formula & symmetry & system & functional & remark & result \\
\hline
wurtzite-derived Mg$_2$PN$_3$ & - & iron dopant on a phosphorus site (Fe$_{P}$), sublattice concentration 1/6 & rev-vdW-DF2+U & - & total spin moment per cell 3 μ_B; largest local spin magnetic moment μ$_{spin}$ 2.626 μ_B \\
Rb4RhO5 & I4 & N substituting for O (site 1 of 2), 1 in 15 & r²SCAN & - & lattice constant a 8.421 angstrom; unit cell dimension c 5.605 angstrom; avg. dopant–NN distance 1.663 angstrom; relative change in mean atomic volume 0.479 % \\
MnRhCl$_6$ & C2, No. 5 & - & rev-vdW-DF2 & - & formation enthalpy -0.94 eV atom⁻¹ \\
PdAgTl$_2$Cl$_6$ & Fm$\bar{3}$m, No. 225 & - & LDA & - & density of states within about 0.4 eV of the Fermi energy 0.242 states/eV per atom \\
MnGa$_3$(1 0 0) & P4$_2$/mnm, No. 136 & 9.2 Å thick film & r²SCAN & - & magnetic moment per atom 0.66 μB per atom \\
Y3O & P6322 & neutral O interstitial, 24-atom cell & r2SCAN+SOC & - & density of states within about 0.4 eV of the Fermi energy 1.024 states/eV per atom \\
CuMn$_2$InSe$_4$ & I$\bar{4}$2m, No. 121 & neutral copper on the selenium site (Cu$_{Se}$), periodic cell with 32 atoms & optPBE-vdW & - & calculated HOMO-LUMO energy gap ΔE$_{HL}$ 0.000 eV \\
CdHgS$_2$(1 0 0) & Pna2$_1$, No. 33 & 3.6 Å thick film & TASK & - & electron affinity 3.29 eV \\
Zr4NbZn5 & P4/mmm & (110) surface, 9.5 Å film & r²SCAN & - & surface energy per unit area 1.74 J/m² \\
Be$_2$Hf & P6/mmm, No. 191 & niobium dopant on a hafnium site (Nb$_{Hf}$), sublattice concentration 1/12 & r2SCAN+SOC & doubtful: it includes the strain energy of another functional's geometry & substitution energy -0.01 eV \\
U2RhSi3 & P6/mmm & neutral Rh-on-U antisite (next to 12 Si), 36-atom cell & GGA-PBEsol & - & mean outward relaxation of the nearest neighbours around the defect -0.216 angstrom; largest host-atom relaxation distance 0.467 angstrom \\
ZrNi$_2$Si$_2$ & I4/mmm, No. 139 & iridium dopant on a nickel site (Ir$_{Ni}$), sublattice concentration 1/10 & r²SCAN & - & lattice constant a 3.765 angstrom; unit cell dimension c 9.715 angstrom; average nearest-neighbor distance at the 4-coordinate dopant site 2.345 angstrom; relative change in mean atomic volume 1.550 % \\
Ti$_2$InGa & P4/mmm, No. 123 & - & r2SCAN+SOC & - & density of states within about 0.4 eV of the Fermi energy 0.675 states/eV per atom \\
InSbNb$_2$O$_8$ & C2, No. 5 & - & WC & - & electron effective mass m* 0.93 mₑ \\
In$_5$GaSb$_6$ & P1, No. 1 & neutral indium monovacancy (V$_{In}$) (site 1 of 3), 36-atom simulation cell, with respect to the elemental phases & r²SCAN & doubtful & E$_f$ 2.60 eV \\
Ag$_2$SiTe$_3$ & Cc, No. 9 & - & HISS+SOC & - & calculated smallest valence-to-conduction band gap at the same k-point 1.134 eV; directionally averaged hole effective mass (harmonic mean) 0.213 mₑ \\
Zr$_2$Ir$_6$B(1 1 1) & Fm$\bar{3}$m, No. 225 & 18.6 Å thick film & HSEsol & - & calculated E$_g$ 0.00 eV \\
Sc$_2$InAl$_2$N$_5$ & Imm2, No. 44 & neutral indium on the scandium site (In$_{Sc}$) (site 2 of 2), 50-atom simulation cell, with respect to the elemental phases & TM & doubtful: it includes the strain energy of another functional's geometry & E$_f$ 4.63 eV \\
Hf$_5$AgSn$_3$ & P6$_3$/mcm, No. 193 & neutral hafnium on the silver site (Hf$_{Ag}$), periodic cell with 36 atoms & GGA-PBEsol & - & density of states within about 0.4 eV of the Fermi energy 0.714 states/eV per atom \\
InAl5As4Sb2 & P3m1 & - & revM11 & - & calculated HOMO-LUMO energy gap ΔE$_{HL}$ 4.565 eV \\
Mo$_3$Cr & Pm$\bar{3}$n, No. 223 & manganese dopant on a chromium site (Mn$_{Cr}$), sublattice concentration 1/8 & GGA-PBEsol & - & substitution energy -0.17 eV \\
Ag$_4$Hg$_2$SeSI$_4$ & Cm, No. 8 & - & GGA-PBEsol & - & formation enthalpy -0.30 eV atom⁻¹ \\
WCo$_3$Al$_2$ & P4/mmm, No. 123 & - & LDA (VWN) & - & density of states within about 0.2 eV of the Fermi energy 0.465 states/eV per atom \\
Pt$_4$NiPd$_3$Au$_4$Ga$_4$ & I4mm, No. 107 & - & r2SCAN+rVV10 & doubtful: it includes the strain energy of another functional's geometry & excess enthalpy over a mechanical mixture of P4mm PtPdAuGa and P4mm PtNiAuGa 10.43 meV/atom \\